DFT results

Crystal; Space group; System; Functional; Remark; Result
SiC; P63mc; P on Si's site at the C core of the basal 30° Shockley partial, 4H polytype, Burgers vector 1/3⟨1-100⟩, line along ⟨11-20⟩, glide plane (0001), core structure: glide set, with its core atoms paired along the line, one defect per 12.3 Å of line; r2SCAN meta-GGA; this method missed its lab check in Si; binding energy to the dislocation in charge state +1 (positive = attractive) 0.31 eV
Ge; Fd-3m; substitutional Ni on the Ge site at the 90° Shockley partial dislocation, Burgers vector 1/6⟨112⟩, line along ⟨110⟩, glide plane (111), core structure: glide set, with the double-period reconstruction, one defect per 16.1 Å of line; dielectric-dependent r2SCAN hybrid on r2SCAN geometries; "the same calculation in r2SCAN missed its lab check in Si; an electronic state is unsure"; E_b to the dislocation (E_b > 0 attractive), E_F at midgap, q_core = -2, q_bulk = -1 0.90 eV
Si; Fd-3m; In on Si's site at the 90° Shockley partial, Burgers vector 1/6⟨112⟩, line along ⟨110⟩, glide plane (111), core structure: glide set, with the double-period reconstruction, one defect per 15.4 Å of line; r2SCAN meta-GGA; this method missed its lab check; "binding energy to the dislocation in charge state -1 (positive = attractive) 0.75 eV; binding energy to the dislocation in charge state 0 (positive = attractive) 0.69 eV"
GaAs; F-43m; oxygen on the arsenic sublattice at the Ga-core 90° Shockley partial dislocation, Burgers vector 1/6⟨112⟩, line along ⟨110⟩, glide plane (111), core structure: glide set, with the double-period reconstruction, one defect per 16.0 Å of line; r2SCAN meta-GGA; "this method missed its lab check in Si; includes the potential of a charged line, which depends on the cell"; "binding energy to the dislocation (positive = attractive) at a Fermi level 0.21 eV above the VBM 1.19 eV; binding energy to the dislocation (positive = attractive) at a Fermi level 0.82 eV above the VBM 1.11 eV"
Ru; P63/mmc; Si on Ru's site at the basal ⟨a⟩ edge dislocation, Burgers vector 1/3⟨11-20⟩, line along ⟨1-100⟩, glide plane (0001), one defect per 9.3 Å of line; RPBE on PBEsol geometries; the same calculation in r2SCAN missed its lab check in other metals; E_b to the dislocation, positive if attractive 1.20 eV
GaN; P63mc; F_i at the threading screw dislocation (b = c), pure screw, b = [0001] along its own line, minimum-energy core found, single defect in a cell 10.4 Å long along the line; r2SCAN meta-GGA; "this method missed its lab check in Si; the core shifts or is rebuilt, so it depends on the defects' spacing"; "binding energy to the dislocation (positive = attractive) at a Fermi level 1.02 eV above the VBM 3.05 eV; binding energy to the dislocation (positive = attractive) at a Fermi level 2.25 eV above the VBM 1.77 eV"
W; Im-3m; tungsten vacancy at the screw dislocation with b = 1/2⟨111⟩, b = 1/2⟨111⟩, line direction ⟨111⟩, defect spacing of 8.2 Å along the line; r2SCAN on PBEsol geometries; this method missed its lab check; E_b to the dislocation, positive if attractive 1.02 eV
Ir; Fm-3m; interstitial hydrogen atom at the 1/2⟨110⟩ edge dislocation, 1/2⟨110⟩(111) slip system, dislocation line along ⟨112⟩, one defect every 9.4 Å along the dislocation; DFT (PBEsol); the same calculation in r2SCAN missed its lab check in other metals; E_b to the dislocation, positive if attractive 0.61 eV
Rh; Fm-3m; substitutional Ag on the Rh site at the 1/2⟨110⟩ edge dislocation, 1/2⟨110⟩(111) slip system, dislocation line along ⟨112⟩, one defect every 9.3 Å along the dislocation; r2SCAN on PBEsol geometries; this method missed its lab check in other metals; E_b to the dislocation, positive if attractive 0.55 eV
Co; P63/mmc; Ag replacing Co at the 1/3⟨11-20⟩(0001) edge dislocation, slip vector 1/3⟨11-20⟩, slip plane (0001), line sense along ⟨1-100⟩, linear defect density 1 per 8.7 Å; r2SCAN on RPBE geometries; "this method missed its lab check in other metals; this method wrongly puts fcc cobalt below hcp"; E_b to the dislocation, positive if attractive 0.35 eV
Mo; Im-3m; interstitial oxygen atom at the 1/2⟨111⟩ edge dislocation, 1/2⟨111⟩(110) slip system, dislocation line along ⟨112⟩, one defect every 7.7 Å along the dislocation; RPBE on PBEsol geometries; the same calculation in r2SCAN missed its lab check in other metals; E_b to the dislocation, positive if attractive 2.11 eV
GaP; F-43m; Ge_P at the perfect screw dislocation, Burgers vector 1/2⟨110⟩, line along ⟨110⟩, core structure: glide set, reconstructed with a double period, one defect per 15.4 Å of line; dielectric-dependent r2SCAN hybrid on r2SCAN geometries; the same calculation in r2SCAN missed its lab check in Si; binding energy to the dislocation in charge state -1 (positive = attractive) 0.72 eV